Computed values

r²SCAN predicts that NaCd2F5 [Cmcm] has a principal component of the electric field gradient at the sodium site of 0.77 ×10²¹ V/m², a sodium electric field gradient (EFG) asymmetry parameter of 0.10, an abs(C$_Q$) for Na of 1.93 MHz, a Na NQR frequency ν$_{NQR}$ (highest line) of 0.968 MHz, a principal component of the electric field gradient at the cadmium site of -3.90 ×10²¹ V/m² and a cadmium electric field gradient (EFG) asymmetry parameter of 0.75. r²SCAN predicts that Sc$_2$AgSe [Cmcm, No. 63] has a principal component of the electric field gradient at the silver site of -11.8 ×10²¹ V/m², a silver electric field gradient (EFG) asymmetry parameter of 0.15, a principal component of the electric field gradient at the selenium site of -2.56 ×10²¹ V/m² and a selenium electric field gradient (EFG) asymmetry parameter of 0.95. r²SCAN predicts that MnRuAl12 [Amm2] has a principal component of the electric field gradient at the manganese site of 1.12 ×10²¹ V/m², a manganese electric field gradient (EFG) asymmetry parameter of 0.35, an abs(C$_Q$) for Mn of 8.92 MHz, a Mn NQR frequency ν$_{NQR}$ (highest line) of 2.62 MHz, a principal component of the electric field gradient at the ruthenium site of 2.14 ×10²¹ V/m² and a ruthenium electric field gradient (EFG) asymmetry parameter of 0.06. r²SCAN predicts that TiFeGe [Pnma, No. 62] has a principal component of the electric field gradient at the titanium site of -0.82 ×10²¹ V/m², a titanium electric field gradient (EFG) asymmetry parameter of 0.62, an abs(C$_Q$) for Ti of 4.89 MHz, a Ti NQR frequency ν$_{NQR}$ (highest line) of 1.01 MHz, a principal component of the electric field gradient at the iron site of -2.14 ×10²¹ V/m² and an iron electric field gradient (EFG) asymmetry parameter of 0.39. r²SCAN gives Sr(OH)I [C2/m] a principal component of the electric field gradient at the strontium site of 7.48 ×10²¹ V/m², a strontium electric field gradient (EFG) asymmetry parameter of 0.72, an abs(C$_Q$) for Sr of 55.2 MHz, a Sr NQR frequency ν$_{NQR}$ (highest line) of 8.80 MHz, a principal component of the electric field gradient at the oxygen site of 13.0 ×10²¹ V/m² and an oxygen electric field gradient (EFG) asymmetry parameter of 0.02. r²SCAN+rVV10 predicts that C$_{10}$H$_{14}$S$_2$ [C2/c, No. 15] has a principal component of the electric field gradient at the sulfur site of -26.6 ×10²¹ V/m², a sulfur electric field gradient (EFG) asymmetry parameter of 0.60, an abs(C$_Q$) for S of 44.6 MHz and a S NQR frequency ν$_{NQR}$ (highest line) of 23.6 MHz. r²SCAN+rVV10 gives BaBi5 [Cmmm] a principal component of the electric field gradient at the barium site of -4.12 ×10²¹ V/m², a barium electric field gradient (EFG) asymmetry parameter of 0.89, an abs(C$_Q$) for Ba of 23.5 MHz and a Ba NQR frequency ν$_{NQR}$ (highest line) of 13.2 MHz. r²SCAN+rVV10 predicts that TlCuThTe$_3$ [Cmcm, No. 63] has a principal component of the electric field gradient at the thorium site of 1.70 ×10²¹ V/m², a thorium electric field gradient (EFG) asymmetry parameter of 0.30, an abs(C$_Q$) for Th of 128 MHz and a Th NQR frequency ν$_{NQR}$ (highest line) of 37.8 MHz. r²SCAN gives Sc4TiAl5 [P4/mmm] a principal component of the electric field gradient at the titanium site of 1.06 ×10²¹ V/m², a titanium electric field gradient (EFG) asymmetry parameter of 0.00, an abs(C$_Q$) for Ti of 6.34 MHz and a Ti NQR frequency ν$_{NQR}$ (highest line) of 1.36 MHz. r²SCAN+U predicts that Ac$_2$ZnFeO$_6$ [C2/m, No. 12] has a principal component of the electric field gradient at the zinc site of 0.25 ×10²¹ V/m², a zinc electric field gradient (EFG) asymmetry parameter of 0.54, an abs(C$_Q$) for Zn of 0.751 MHz, a Zn NQR frequency ν$_{NQR}$ (highest line) of 0.214 MHz, a principal component of the electric field gradient at the iron site of 0.23 ×10²¹ V/m² and an iron electric field gradient (EFG) asymmetry parameter of 0.42. r²SCAN predicts that Sc3CoGa3Si2 [P-62m] has a principal component of the electric field gradient at the silicon site of -3.21 ×10²¹ V/m² and a silicon electric field gradient (EFG) asymmetry parameter of 0.00. r²SCAN predicts that MgCu$_2$Au [Pmmn, No. 59] has a principal component of the electric field gradient at the magnesium site of 0.24 ×10²¹ V/m², a magnesium electric field gradient (EFG) asymmetry parameter of 0.21, an abs(C$_Q$) for Mg of 1.17 MHz, a Mg NQR frequency ν$_{NQR}$ (highest line) of 0.347 MHz, a principal component of the electric field gradient at the copper site of 0.95 ×10²¹ V/m² and a copper electric field gradient (EFG) asymmetry parameter of 0.90. r²SCAN+rVV10 gives PdSeI$_2$ [P-1, No. 2] a principal component of the electric field gradient at the selenium site of 34.8 ×10²¹ V/m² and a selenium electric field gradient (EFG) asymmetry parameter of 0.09. r²SCAN gives BaAgGa$_2$Si [Imm2, No. 44] a principal component of the electric field gradient at the silicon site of -2.16 ×10²¹ V/m² and a silicon electric field gradient (EFG) asymmetry parameter of 0.15. r²SCAN predicts that K$_3$ScGe$_2$O$_7$ [P6$_3$/mmc, No. 194] has a principal component of the electric field gradient at the scandium site of -0.49 ×10²¹ V/m², a scandium electric field gradient (EFG) asymmetry parameter of 0.00, an abs(C$_Q$) for Sc of 2.63 MHz, a Sc NQR frequency ν$_{NQR}$ (highest line) of 0.563 MHz, a principal component of the electric field gradient at the germanium site of 7.45 ×10²¹ V/m² and a germanium electric field gradient (EFG) asymmetry parameter of 0.00. r²SCAN+U gives CaTiF$_5$ [C2/c, No. 15] a principal component of the electric field gradient at the calcium site of -1.25 ×10²¹ V/m², a calcium electric field gradient (EFG) asymmetry parameter of 0.58, an abs(C$_Q$) for Ca of 1.23 MHz, a Ca NQR frequency ν$_{NQR}$ (highest line) of 0.255 MHz, a principal component of the electric field gradient at the titanium site of 3.52 ×10²¹ V/m² and a titanium electric field gradient (EFG) asymmetry parameter of 0.83. r²SCAN gives InSbO$_4$ [P2$_1$/c, No. 14] a principal component of the electric field gradient at the indium site of -6.65 ×10²¹ V/m², an indium electric field gradient (EFG) asymmetry parameter of 0.65, an abs(C$_Q$) for In of 124 MHz, an In NQR frequency ν$_{NQR}$ (highest line) of 20.0 MHz, a principal component of the electric field gradient at the antimony site of 6.62 ×10²¹ V/m² and an antimony electric field gradient (EFG) asymmetry parameter of 0.35. r²SCAN gives Nb6InGa [R-3] a principal component of the electric field gradient at the niobium site of 10.5 ×10²¹ V/m², a niobium electric field gradient (EFG) asymmetry parameter of 0.17, an abs(C$_Q$) for Nb of 81.2 MHz, a Nb NQR frequency ν$_{NQR}$ (highest line) of 13.5 MHz, a principal component of the electric field gradient at the indium site of 0.30 ×10²¹ V/m² and an indium electric field gradient (EFG) asymmetry parameter of 0.00. r²SCAN gives Sr$_2$MgNiIn$_6$ [P-3m1, No. 164] a principal component of the electric field gradient at the strontium site of -0.63 ×10²¹ V/m², a strontium electric field gradient (EFG) asymmetry parameter of 0.00, an abs(C$_Q$) for Sr of 4.66 MHz, a Sr NQR frequency ν$_{NQR}$ (highest line) of 0.776 MHz, a principal component of the electric field gradient at the magnesium site of -0.50 ×10²¹ V/m² and a magnesium electric field gradient (EFG) asymmetry parameter of 0.00. r²SCAN predicts that Si(PO$_4$)(OH) [C2/c, No. 15] has a principal component of the electric field gradient at the hydrogen site of 3.80 ×10²¹ V/m², a hydrogen electric field gradient (EFG) asymmetry parameter of 0.16, an abs(C$_Q$) for H of 0.262 MHz, a H NQR frequency ν$_{NQR}$ (highest line) of 0.207 MHz, a principal component of the electric field gradient at the silicon site of 1.39 ×10²¹ V/m² and a silicon electric field gradient (EFG) asymmetry parameter of 0.83. r²SCAN gives YAuIn$_2$ [I4/mmm, No. 139] a principal component of the electric field gradient at the yttrium site of 0.33 ×10²¹ V/m² and an yttrium electric field gradient (EFG) asymmetry parameter of 0.00. r²SCAN+rVV10 gives Cd$_2$InBi$_5$ [Cm, No. 8] a principal component of the electric field gradient at the indium site of 2.08 ×10²¹ V/m², an indium electric field gradient (EFG) asymmetry parameter of 0.39, an abs(C$_Q$) for In of 38.7 MHz and an In NQR frequency ν$_{NQR}$ (highest line) of 6.38 MHz. r²SCAN gives CaHf(BO$_3$)$_2$ [R-3, No. 148] a principal component of the electric field gradient at the oxygen site of -5.60 ×10²¹ V/m², an oxygen electric field gradient (EFG) asymmetry parameter of 1, an abs(C$_Q$) for O of 3.46 MHz and an O NQR frequency ν$_{NQR}$ (highest line) of 0.917 MHz. r²SCAN+rVV10 predicts that Rb$_2$Pb$_2$Te$_2$S [C2/m, No. 12] has a principal component of the electric field gradient at the rubidium site of 5.11 ×10²¹ V/m², a rubidium electric field gradient (EFG) asymmetry parameter of 0.66, an abs(C$_Q$) for Rb of 16.5 MHz, a Rb NQR frequency ν$_{NQR}$ (highest line) of 8.84 MHz, a principal component of the electric field gradient at the lead site of 12.3 ×10²¹ V/m² and a lead electric field gradient (EFG) asymmetry parameter of 0.75.